* monoclinic HfO2 (No. 14), defect pair of La incorporated on the Hf sublattice and Sn incorporated on the Hf sublattice, charge 0, spin 1/2, about C1 symmetry: HSE06 combined contribution of all hafnium atoms to the net spin magnetisation -0.02 electrons, combined contribution of all lanthanum atoms to the net spin magnetisation 0.01 electrons, combined contribution of all oxygen atoms to the net spin magnetisation 1.01 electrons, combined contribution of all tin atoms to the net spin magnetisation -0.01 electrons
* HfZrO4 (No. 7), defect pair of Sr incorporated on the Hf sublattice and a vacancy on the O sublattice, polar orthorhombic phase, Hf and Zr in alternate (001) planes, charge -1, spin 1/2, on the O site with 2 Hf and 1 Zr at a mean 2.11 Å, about C1 symmetry: DD-PBE0 on HSE06 geometries combined contribution of all hafnium atoms to the net spin magnetisation 0.17 electrons, combined contribution of all oxygen atoms to the net spin magnetisation 0.32 electrons, combined contribution of all strontium atoms to the net spin magnetisation 0.16 electrons, combined contribution of all zirconium atoms to the net spin magnetisation 0.36 electrons